[a collision-limit estimate on PBE0-D3(BJ)] gas-phase reaction InH3(CO) → InH3 + CO (remark: not checked against measurements): log10 k∞ (s⁻¹), upper bound, 200 °C = 12.8
[HSE06-D3(BJ)//r2SCAN+rVV10] 2×1-reconstructed Si(100) with OH and H sharing each dimer and no alternation of the OH side along the row, reaction O-H* + O-Si(SiCl3)Cl2* → (O)2Si(SiCl3)Cl* + HCl (later ligand exchange; following O-H* + Si2Cl6 → O-Si(SiCl3)Cl2* + HCl; the grafted Si is bonded to one O of the surface; SiCl3 = trichlorosilyl), in-plane supercell area 1.18 nm² (remark: not checked against measurements; may be largely strain): energy change of reaction, final state = separated products = 0.61 eV, E_rxn, adsorbed final state, no desorption = 0.84 eV
[PBE0-D3(BJ)/SMD//B3LYP-D4] the aqueous cleavage of the Al-O bond of Al(OH)2(H2O)-OAl(OH)2(H2O) (a cluster model of Al2O3) by oxalic acid, 3 further explicit waters, etchant at 1 mol/L, a path on which the metal first binds the new group (remark: this method missed its lab check; the change with temperature is unreliable; the metal has fewer neighbors than in many solids, so may react far more easily than its film; the metal may hold too few waters; ωB97M-V's barriers on metals are below measured ones; forms with a further bridge, which can be much lower, were left out): log10 k (Eyring, per bond, k in s⁻¹, 80 °C, 1 M etchant) = 1.8
[rev-vdW-DF2] Al(CH3)2F adsorbed on Mo(321): change in zero-point energy upon adsorption = -0.01 eV, net atoms-in-molecules (AIM) charge of the adsorbate = -0.32 e, adsorbate-induced work function change, one adsorbate per 1.11 nm² = -0.21 eV, highest unscaled harmonic adsorbate frequency ω_max = 3000 cm⁻¹